Simulation summary

SnPtIrSiSb in No. 4, no spin | r²SCAN+rVV10 | volume 19 Å³/atom
Mo2CrO6 in No. 58 | r²SCAN+U | largest atomic moment 2.45 μB | magnetisation 0.71 T | size of the spin polarisation at Fermi level 100 % | lead of parallel spins over the best other order 15 meV per magnetic atom
ZnCo4Fe3 in No. 127 | r2SCAN | bulk modulus 196 GPa
PtFe2H in No. 107 | r2SCAN | formation energy -0.1 eV/atom
Co5Ge in No. 11 | r2SCAN | largest atomic moment 1.95 μB | magnetisation 1.48 T | size of the spin polarisation at Fermi level 61 % | lead of parallel spins over the best other order 84 meV per magnetic atom
Ga6MnV11N6 in No. 157 | r2SCAN | formation energy -0.8 eV/atom
YB in Cmcm | r2SCAN | density 4.52 g/cm³ | cohesive energy 5.59 eV/atom | states at Fermi level 0.464 per eV per atom
Ru2MgO5 in No. 14 | r2SCAN | net magnetic moment 0.0 μB/atom
CoSbO3 in No. 4 | r²SCAN+U+rVV10 | net magnetic moment 0.0 μB/atom
RbZnSb in P-6m2 | G₀W₀@r²SCAN (with r²SCAN's spin-orbit coupling added) | calculated least direct gap by G0W0 with spin-orbit coupling 1.27 eV | calculated excess of the least direct gap over the band gap by G0W0 with spin-orbit coupling 0.18 eV
La5Ta2O12 in C2/m, (11-2) surface | r2SCAN | ionization energy 2.3 eV
In3ScO6 in No. 1 | r2SCAN | calculated least direct gap 2.25 eV
Ti7LaO12 in No. 9 | r²SCAN+U | net magnetic moment 0.0 μB/atom
Mn2Ti4SiC5 in No. 194 | r2SCAN | volume 10 Å³/atom
CoFe2Tc in No. 63 | PBEsol | formation energy -0.1 eV/atom
FeSrC in No. 14 | r2SCAN | shear modulus 31 GPa | Young's modulus 80 GPa
BaCs4I6 in No. 167 | diffusion Monte Carlo on cohesion (with LDA's fixed nodes, against r²SCAN) | correction by diffusion Monte Carlo to the cohesive energy 0.15 eV per atom
Be2PdBr6 in Pmna | optB86b-vdW | volume 26 Å³/atom
Mo2YN5 in No. 63 | r2SCAN | volume 16 Å³/atom
Nb2NiN4 in No. 13 | r2SCAN | density 6.08 g/cm³ | cohesive energy 5.96 eV/atom
CuS2 in No. 205 | r²SCAN+rVV10 | net magnetic moment 0.0 μB/atom
HgLi2S2 in No. 139 | r²SCANh (remark: the crystal is unstable) | energy of hydrolysis to H2S -0.08 eV per H₂O
NiAgPS4 in No. 62 | r²SCAN+rVV10 | density 4.01 g/cm³ | energy above competing phases 43 meV/atom | cohesive energy 3.74 eV/atom
VNiSi in Pnma, double counting: fixed, bands: pbesol, kelvin: 600 | PBEsol+DMFT at 600 K with a fixed double counting, paramagnetic | paramagnet's gap by DMFT 0.0 eV | mass enhancement by DMFT 1.45 | electronic heat capacity coefficient γ by DMFT, per formula unit 8.6 mJ/(mol K²) | paramagnet's largest lasting local moment along one axis by DMFT 0.48 μB | largest instantaneous local moment along one axis by DMFT 1.97 μB